Calculated properties

1. Hg2CdMgTe4 [I-42m]: PET-OMAD-S (machine-learned potential) lowest optical phonon at the zone centre (negative if imaginary) 12.74 cm⁻¹, mean lattice thermal conductivity at 300 K 0.741 W/(m K), lattice thermal conductivity across the c axis at 300 K 0.788 W/(m K), lattice thermal conductivity along the c axis at 300 K 0.648 W/(m K), mean lattice thermal conductivity at 300 K with a single isotope of each element 0.744 W/(m K)
2. In3BN3P [P3m1], -1% biaxial strain in the (11-20) plane: N12 lowest optical phonon at the zone centre (negative if imaginary) 57.30 cm⁻¹
3. TaGeP [P4/nmm]: PBEsol lowest optical phonon at the zone centre (negative if imaginary) 90.91 cm⁻¹
4. NiAs-type AlAs [P63/mmc], +2.4% biaxial strain in (0001), no Poisson relaxation: LDA lowest optical phonon at the zone centre (negative if imaginary) 144.6 cm⁻¹
5. anti-K2NiF4-type Bi2Ca4O: PBEsol lowest optical phonon at the zone centre (negative if imaginary) 59.64 cm⁻¹
6. V2CuO6 [P-1], +1% [001] uniaxial strain: HSE06 lowest optical phonon at the zone centre (negative if imaginary) 93.50 cm⁻¹
7. In3AlN2PAs [P1]: r2SCAN lowest optical phonon at the zone centre (negative if imaginary) 82.29 cm⁻¹
8. Cu2ZnSnSe4 [I-42m]: r2SCAN lowest optical phonon at the zone centre (negative if imaginary) 59.26 cm⁻¹
9. Pd2Nb [Immm], -2% equibiaxial strain in (100): HSE06 lowest optical phonon at the zone centre (negative if imaginary) 145.2 cm⁻¹
10. BiSbSeTe2 [P2/m], -0.75% [010] uniaxial strain: PET-OMAD-S+D3(BJ) (machine-learned potential) lowest optical phonon at the zone centre (negative if imaginary) 47.76 cm⁻¹
11. ZrMoSe3Te [P3m1]: r2SCAN+rVV10 lowest optical phonon at the zone centre (negative if imaginary) 20.91 cm⁻¹
12. SnNa2TeO6 [R3]: r2SCAN lowest optical phonon at the zone centre (negative if imaginary) 145.7 cm⁻¹, mean electronic relative permittivity 3.094, long-wavelength refractive index (mean over directions) 1.759, birefringence (extraordinary less ordinary index) -0.198
13. Mg2Cd3STe4 [R3m]: r2SCAN lowest optical phonon at the zone centre (negative if imaginary) 23.09 cm⁻¹
14. ZrPt2S2Te4 [P3m1], at 0.5 GPa: rVV10 lowest optical phonon at the zone centre (negative if imaginary) 25.96 cm⁻¹
15. Sc2LiNaTe4 [I-4], using the NaLiGa2Te4 cell parameters: HSE06 lowest optical phonon at the zone centre (negative if imaginary) 31.84 cm⁻¹
16. Ca3Sb2S4Te2 [R-3m], +0.75% equibiaxial strain in (0001): rVV10 lowest optical phonon at the zone centre (negative if imaginary) 25.09 cm⁻¹
17. BaLa2HfO6 [R3]: r2SCAN lowest optical phonon at the zone centre (negative if imaginary) 81.90 cm⁻¹, mean electronic relative permittivity 4.053, long-wavelength refractive index (mean over directions) 2.013, birefringence (extraordinary less ordinary index) -0.064
18. fluorite-type NiSi2, +2.25% shear deformation between [110] and [001]: MACE-MPA-0 (machine-learned potential) lowest optical phonon at the zone centre (negative if imaginary) 256.9 cm⁻¹
19. Sn4Ge7C [P3m1]: r2SCAN lowest optical phonon at the zone centre (negative if imaginary) 29.05 cm⁻¹
20. TeO3 [P6322]: r2SCAN lowest optical phonon at the zone centre (negative if imaginary) 224.1 cm⁻¹, mean lattice thermal conductivity at 300 K 46.09 W/(m K), lattice thermal conductivity across the c axis at 300 K 33.23 W/(m K), lattice thermal conductivity along the c axis at 300 K 71.83 W/(m K), mean lattice thermal conductivity at 300 K with a single isotope of each element 48.06 W/(m K)
21. AlAg2Ti [Fm-3m]: HSE06 lowest optical phonon at the zone centre (negative if imaginary) 114.8 cm⁻¹
22. AgPO3 [C2/m]: PBEsol lowest optical phonon at the zone centre (negative if imaginary) 52.20 cm⁻¹
23. Cd2MgSe3 [Cmc21]: WC lowest optical phonon at the zone centre (negative if imaginary) 33.14 cm⁻¹
24. Ga5P4Sb [I-4m2]: r2SCAN lowest optical phonon at the zone centre (negative if imaginary) 58.16 cm⁻¹, mean lattice thermal conductivity at 300 K 28.58 W/(m K), lattice thermal conductivity across the c axis at 300 K 34.58 W/(m K), mean lattice thermal conductivity at 300 K with a single isotope of each element 29.75 W/(m K)